Computed values

[GAM] TiVO3 [R3c], neutral titanium-site vacancy, 40-atom cell: calculated HOMO-LUMO gap = 0.000 eV
[HSE06] ordered NbAs0.5P0.5 [C2], bismuth incorporated on the phosphorus sublattice (site 2 of 2), 1 in 9: calculated HOMO-LUMO gap = 0.000 eV
[PBEsol] Al4B2As3Sb3 [Cm], Sn substituting for Sb (site 2 of 3), 1 in 9 (remark: doubtful: it relaxed to a cell whose proportions differ from the given one's by over 8%): calculated HOMO-LUMO gap = 0.000 eV
[HSE06] Al6NP4As [Pm], neutral phosphorus-site vacancy (site 1 of 4), 24-atom cell: calculated HOMO-LUMO gap = 0.000 eV
[SOGGA11] half-Heusler TiPtGe [F-43m], Cr substituting for Ti, 25% Cr: calculated HOMO-LUMO gap = 0.000 eV
[HSE06] NbOBrI2 [C2/m], neutral antisite niobium on the iodine sublattice (1-fold site), 30-atom cell: calculated HOMO-LUMO gap = 0.978 eV
[HISS] FrHO [Cmc21], neutral O interstitial, 36-atom cell: calculated HOMO-LUMO gap = 2.842 eV, total magnetic moment per cell = 2 μB, largest atomic spin magnetic moment = 1.410 μB
[TPSS] Sn7Ge9 [P3m1], neutral Sn vacancy (site 7 of 7), 48-atom cell: calculated HOMO-LUMO gap = 0.000 eV
[PBE0] Ba2LaTaO6 [R-3], cesium incorporated on the barium sublattice, 12.5% Cs: calculated HOMO-LUMO gap = 0.000 eV, total magnetic moment per cell = 1 μB, largest atomic spin magnetic moment = 0.112 μB
[LDA] Ba3Mn2WO9 [P-3m1]: calculated HOMO-LUMO gap = 0.000 eV
[r²SCAN] ordered In0.375Ga0.375Al0.25As [R3m], neutral arsenic-site vacancy (site 4 of 8), 64-atom cell: calculated HOMO-LUMO gap = 0.000 eV
[PBEsol] 2H-barium nickelate, iridium incorporated on the nickel sublattice, 1 in 6: calculated HOMO-LUMO gap = 0.168 eV